| compound | space group | system | theory | result |
|---|---|---|---|---|
| Ti3Ta3Al2C4 | P-3m1, #164 | - | rSCAN | DOS within ~0.4 eV of EF 0.294 states/eV per atom |
| HfTaC2 | Cm | -3% biaxial strain in the (001) plane, other dimensions held | DFT (r2SCAN) | DOS within ~0.4 eV of EF 0.231 states/eV per atom; average of the two in-plane principal stresses (tension taken as positive) -26.48 GPa |